First-principles data

compound	system	functional	remark	infrared band strength per cell, summed over the two in-plane axes [km/mol]
amorphous SiO2 surface carrying 4.1 × 10¹⁴ OH/cm²	band of the bend of OH bonded to Si (mixed with the motion of the slab's own bonds; the higher in wavenumber of 2 such; one mode per cell) at the reacting site before the step O-H* + SiCl4 → O-SiCl3* + HCl, 1.5 nm² cell	GGA-PBEsol	not checked against measurements; one small patch, and a learned potential made the glass; less sure, as it couples to atoms that were held; rough, from few k-points	280